First-principles data

Co₂Ga₂Sr (100) [P4/nmm], slab thickness = 8.3 Å / optB88-vdW / WF: 3.31 eV
N₂NbSc (112̄0) [P6₃/mmc], slab thickness = 4.6 Å / AM05 / WF: 2.75 eV
Nb₂Sn (001) [I4/mmm], slab thickness = 9.1 Å / DFT-r2SCAN / WF: 3.50 eV
Ag₂InMg (110) [Fm3̄m], slab thickness = 4.7 Å / DFT-PBEsol / WF: 4.17 eV
Ag₂AlCuSc₄ (112̄0) [R3̄m], slab thickness = 7.1 Å / DFT-r2SCAN / WF: 3.76 eV
AuPt (110) [P4/nmm], slab thickness = 7.9 Å / DFT-HSE06 / WF: 5.37 eV
AuLaSn (110) [F4̄3m], slab thickness = 12.2 Å / TASK / WF: 2.95 eV
Pb₃SeSn₃Te₅ (110) [P2/m], slab thickness = 3.9 Å / DFT-PBEsol / WF: 4.12 eV